First-principles data

formula & symmetry & system & method & remark & result \\
\hline
an intermediate of the gas-phase ligand exchange NbBr5 + Al(C2H5)3 → Nb(C2H5)Br4 + Al(C2H5)2Br & - & singlet, with both the old and the new bonds & PW6B95-D3(BJ)//ωB97X-D3(BJ) & not checked against measurements & enthalpy relative to the separated reactants at 298 K -90.4 kJ mol⁻¹ \\
SiO2(101) (α-cristobalite, OSiMe3: 2.4 nm⁻², OH: 2.4 nm⁻²) & - & Cl atom (bonded to Si of the surface) of reacted BCl3 (split into CH3BCl2 (with CH3 from the slab, with no bond to the surface) and Cl (on Si)), coverage 0.61 × 10¹⁴ cm⁻² & r2SCAN ΔSCF on r2SCAN+rVV10 geometries & not checked against measurements; one of several forms of this termination; other products may be lower & Cl 2p3/2 core-level shift with respect to B-bound Cl in gaseous BCl3 -2.43 eV; Cl 2p3/2 initial-state shift vs. B-bound Cl in BCl3(g) -1.41 eV; final-state term of ΔBE(Cl 2p3/2) vs. gas-phase BCl3 (reference Cl bonded to B) -1.02 eV \\
gas-phase dissociative ionization e⁻ + Si(vinyl)Cl3 → SiCl3⁺ + C2H3 + 2 e⁻ & - & - & r2SCAN-D4//ωB97X-D3(BJ) & not checked against measurements & 0 K thermochemical limit for the reaction 11.92 eV \\
OH-terminated amorphous Al2O3 (7.2 OH nm⁻²) & - & reaction O-H* + Mo(MeCp)(CO)2(NO) → O-Mo(CO)2(NO)* + MeCpH (Mo(MeCp)(CO)2(NO) = dicarbonyl(methylcyclopentadienyl)(nitrosyl)molybdenum), surface cell area 1.11 nm² & r2SCAN+rVV10 & crowded by its periodic images; one patch of a glass that a learned potential made; the slab has a lower form & Bader charge of the reacting O atom at the transition state -1.41 e; Bader charge of the reacting H atom at the transition state 0.36 e; Bader charge of the reacting Mo atom at the transition state 1.70 e \\
gas-phase reaction Si(tBu)(NMe2)3 → Si(NMe2)3 + tBu & - & - & r2SCAN-D4//PBE0-D3(BJ) & - & BDE at 298 K 285.0 kJ mol⁻¹ \\
the gas-phase reaction RuO → Ru + O & - & - & PBE0-D3(BJ) & not checked against measurements; spin-orbit coupling is treated only roughly & BDE at 298 K 449.6 kJ mol⁻¹; reaction entropy change at 298 K, 1 bar 110 J/(mol K) \\
a-In-Ga-O (cation ratio In:Ga = 1:2) & - & Ga atom (bonded to 4 O; 3.00 Å from the defect) at interstitial H (charge -1; as a hydroxyl; nearest metals In at 2.6 Å, In at 2.8 Å, Ga at 2.9 Å, Ga at 3.0 Å and Ga at 3.4 Å) & r²SCAN & not checked against measurements; a learned potential made the glass; metals trap two of the electrons, and in HSE06 such forms are almost never as stable as charge +1; without the cell's charged background, about 0.2 eV higher per unit of positive charge; with the core hole its sign may differ & initial-state Ga 1s core-level binding energy shift relative to the Ga average in the defect-free film -0.40 eV; Ga 1s binding energy shift in the initial-state approximation, relative to the same atom without the defect -0.40 eV \\
the reaction OH* → H* + O* on Si-terminated ZrSi2(021) (axes c < a < b) & - & - & harmonic transition-state theory on r2SCAN+rVV10//rev-vdW-DF2 & the same calculation in rev-vdW-DF2 missed its lab check on barriers & decadic logarithm of the forward rate coefficient in s⁻¹ at 200 °C 1.5; decadic logarithm of the forward rate coefficient in s⁻¹ at 300 °C 3.5; decadic logarithm of the forward rate coefficient in s⁻¹ at 400 °C 4.9; log10 of the reverse reaction rate per site in s⁻¹ at unit coverages and 300 °C -1.9 \\
oxygen vacancy near the SiO2/Si(001) interface & - & z = 0.6 Å into a-SiO2 (z = 0 at interface 2), bonding neighbors: 2 Si & HSE & one site in one model & net magnetic moment (spin only) in charge state 0 0.00 μB; d(Si–Si), shortest across the vacancy in the 0 charge state 2.57 Å \\
Al-doped Si (Fd-3m, 3.9×10²⁰ cm⁻³, 0.781 at.% substitutional Al) & - & periodic dopants in the neutral charge state, lattice vectors of the r2SCAN-relaxed undoped host, spin-orbit effects omitted & HSE06 on r2SCAN geometries & this method missed its lab check & hole optical effective mass 0.366 m_e; ħω_p 1.21 eV \\
an isolated pair of neutral Sn and Xe atoms & - & lowest electronic state found, head-on collision, by centre-of-mass energy & scalar-relativistic PBE0 & not checked against measurements & closest-approach distance at 1000 eV 0.742 Å; closest-approach distance at 3000 eV 0.533 Å \\
Co at the Σ13 (431)[-111] STGB in fcc Cu & - & solute on the Cu site 1.3 Å away from the interface plane, boundary area of 0.98 nm² per solute atom & r²SCAN & this method missed its lab check & segregation energy ΔE_seg from a bulk Cu substitutional site (negative if bound) 0.03 eV \\
CdTe & F-43m, no. 216 & intrinsic stacking fault (ISF) on (111), short-period supercell & r²SCAN & - & dilatation normal to the fault plane 0.015 Å \\
V_O–N complex near the a-Al2O3/a-InGaZnO4 interface & - & 0.7 Å from interface 2 on the amorphous InGaZnO4 side & r²SCAN & one site in one model; shallow levels aren't counted; includes a wider rearrangement of the stack & stable charge state at the VBM of amorphous InGaZnO4 3 e; stable charge q with the Fermi energy at the amorphous InGaZnO4 conduction-band edge 0.00 e \\
bare WC(0001), ending in W & - & reaction MoCl5 → MoCl4* + Cl* at a full inhibitor layer of aniline (bound by aniline → C6H6N* + ½ H2; 3.4 per nm²), surface cell area 0.88 nm² & r2SCAN+rVV10 & not checked against measurements; from a constrained structure, not a true saddle; the top may be a constrained point on the way into the layer & energy of the transition state with respect to the separated reactants -1.59 eV \\
otherwise H-passivated 4H-SiC(000-1) & - & reaction C2H5* → H* + C2H4(g) (β-hydride elimination; the group's β H atom goes to the C atom that bore the alkyl) at two neighbouring top atoms (C-C2H5 and C-H), 0.98 nm² supercell & rev-vdW-DF2//r2SCAN+rVV10 & not checked against measurements; a lower path may exist & reaction barrier 3.87 eV; backward barrier from the adsorbed products 3.17 eV \\
monoclinic HfO2 & - & complex formed by a Mg substitutional on Hf and a C substitutional on O, charge state +2, 3-fold coordinated O site, C1 symmetry & r²SCAN & - & average C–O bond length over 2 bonds to the defect C 1.321 Å; total spin moment m_spin 0 μB \\
gas-phase dissociative ionization e⁻ + MnMe(CO)2 → MnMe(CO)⁺ + CO + 2 e⁻ & - & - & B2GP-PLYP-D3(BJ)//ωB97X-D3(BJ) & not checked against measurements; spin-contaminated & 0 K thermochemical limit for the reaction 6.77 eV \\
Si adlayer on δ-Ni2Si (100) with Ni termination, indexed with b < a < c & - & supercell area of 1.05 nm² & rev-vdW-DF2 & - & WF at 9.6 per nm² 4.79 eV; mean Bader partial charge summed over each adsorbate, at 9.6 adsorbates per square nanometer 0.23 e; WF at 11.5 per nm² 4.77 eV; mean Bader partial charge summed over each adsorbate, at 11.5 adsorbates per square nanometer 0.19 e; WF at 13.4 per nm² 4.92 eV; mean Bader partial charge summed over each adsorbate, at 13.4 adsorbates per square nanometer 0.17 e \\
clean Ru(0001) & - & O atom (bonded to S, and to Ru of the surface; one of 2 alike) of intact adsorbed SO2, coverage 0.99 × 10¹⁴ cm⁻² & r2SCAN+rVV10 & - & oxygen–sulfur bond length 1.57 Å; interatomic distance of the O-Ru bond (adsorbate to substrate) 2.08 Å; vertical offset Δz from the highest non-H atom of the pre-adsorption surface 2.0 Å \\
zinc-blende GaP & F-43m, no. 216 & interstitial Cu, net charge +1 per defect, number density 1 x 10^20/cm^3, scattering by free charge carriers excluded & PBEsol (partly with r2SCAN force constants) + T-matrix and Boltzmann transport & the same calculation in r2SCAN missed its lab check on dopants that give free carriers; the defect's scattering is probably a little low; may not be converged in the phonon mesh & loss of lattice thermal conductivity (LTC) at 300 K 65 %; additional thermal resistivity at 300 K 19 m K/kW \\
C adatom layer on the (111) face of nickel & - & supercell area of 0.85 nm² & RPBE//rev-vdW-DF2 & not checked against measurements; the surface itself rearranges & average formation energy per adsorbate at a coverage of 9.4 nm⁻², relative to gas-phase CH4 and H2 2.04 eV \\
underdense amorphous InGaZnO4 of density 5.53 g/cm³ & - & In atom (bonded to 5 O at 2.03 to 2.22 Å), melt-quench model no. 1, without defects & r2SCAN with semicore states & such values missed their lab check, which had only other elements; a learned potential made the glass & ¹¹⁵In quadrupole coupling C_Q (eQV_zz/h) 247 MHz \\
pseudomorphic Si0.75Ge0.25(001)-2×1 on the Si lattice (−1.0% strain), with co-adsorbed H on sites surrounding the reaction site & - & reaction Cl* + H* → HCl(g) (recombinative desorption) at the two atoms of one dimer (Si-Cl and Si-H), 2.36 nm² supercell & transition-state theory on HSE06-D3(BJ)//r2SCAN+rVV10 & r2SCAN+rVV10 missed its lab check on barriers; one random arrangement of the alloy; the products lie above the transition state; the saddle may be that of another motion & log10[k(400 °C)/s⁻¹] -5.5; log10[k(600 °C)/s⁻¹] -0.8; log10[k(800 °C)/s⁻¹] 2.1; log10[k(1000 °C)/s⁻¹] 4.1 \\
stack of Ta-terminated rock-salt TaN(111) (bottom) and fcc Al(111) (top) & - & bottom-to-top order, 13:16 surface-cell match, maximum strain 0.4%, 14° twist between close-packed rows of successive crystals & LAK + Landauer transport & the same calculation in r2SCAN missed its lab check on sharp joins of pure metals; an idealized interface; may not be converged & RA 1.47 fΩ m²; mode-averaged reflection probability of electrons injected from the bottom TaN electrode 71.9 %; average electron reflection coefficient, incident from the top Al 66.2 %; ballistic Landauer conductance per unit area 0.4695 ×10¹⁵ S/m² \\
β-Si3N4(0001) with mixed OH/NH termination (6.0 and 6.0 groups per nm², respectively) & - & reaction N-H* + Hf(NO3)4 → N-Hf(NO3)3* + HNO3, surface cell area 1.50 nm² & rev-vdW-DF2//r2SCAN+rVV10 & r2SCAN+rVV10 missed its lab check on barriers; other bonds change too; the slab has a lower form & energy of the transition state with respect to the separated reactants 0.59 eV \\
organosilicate glass (SiCOH) with CH2 as a quarter of its bridges (modelled as Si32C16O48H32) & - & reaction Si-O + H2 → Si-H + H-O of one molecule with one Si-O bond, at one 1.63 Å bond picked for a low transition state, with the attacked Si bonded to 3 O and 1 C, and the leaving O to 2 Si at an angle of 138° to the bond & rev-vdW-DF2 on r2SCAN+rVV10 geometries & not checked against measurements; the glass is a bond-switching model & pre-reactive complex energy relative to the separated reactants (free molecule and empty glass) -0.14 eV \\
the reaction Al(CH3CH(CH2)CH3)(Me-amd)* → Al(CH3CH(CH2)CH3)* + Me-amd* on Al/Co-terminated CoAl(110) & - & Me-amd: N,N'-dimethylacetamidinate & harmonic transition-state theory on rev-vdW-DF2 & this method missed its lab check on barriers & decadic logarithm of the forward rate coefficient in s⁻¹ at 200 °C 9.5; decadic logarithm of the forward rate coefficient in s⁻¹ at 300 °C 9.9; decadic logarithm of the forward rate coefficient in s⁻¹ at 400 °C 10.1; log10 of the reverse reaction rate per site in s⁻¹ at unit coverages and 300 °C 9.0 \\
hydroxylated rutile SnO2(110) with 4.7 on-top OH and 4.7 bridging OH per square nanometre & - & reaction O-H* + MoO2Cl2 → O-MoO2Cl* + HCl (first ligand exchange), 1.29 nm² supercell & RPBE//r2SCAN+rVV10 & r2SCAN+rVV10 missed its lab check on barriers; sensitive to the slab's thickness & surface reaction barrier from the adsorbed reactant, E_act 0.57 eV; ETS − E(separated reactants) 1.00 eV; backward barrier from the adsorbed products 0.23 eV; overall activation energy, largest rise from any state to a later one, with desorption included 1.00 eV \\
La/Al co-doped SrTiO3 perovskite (1 La replacing Sr and 1 Al replacing Ti per 4 f.u.) & - & coherent epitaxial (001) film on LaNiO3, most stable of the arrangements tested, P2 structure & r2SCAN+rVV10 & not checked against measurements; for one orientation of the dopants & mean Al–X distance (X = bonded atom) 1.904 Å; shortest bond distance involving aluminum 1.882 Å; CN_eff(Al) 5.9; maximum aluminum offset with respect to its site in the ideal structure 0.00 Å; maximum oxygen offset with respect to its site in the ideal structure 0.36 Å \\
lutetium and niobium co-doped tetragonal-phase ZrO2 (P42/nmc), at 3.12% and 3.12% of cation sites, respectively & - & no applied stress, one SQS realization with cell contents Zr30LuNbO64 & r2SCAN+rVV10 & - & CN_eff(O) 3.3; average length of bonds to O 2.149 Å \\
YAuSn & P63mc & r2SCAN structure & r2SCAN+SOC & - & average Fermi velocity 5.29 ×10⁵ m/s \\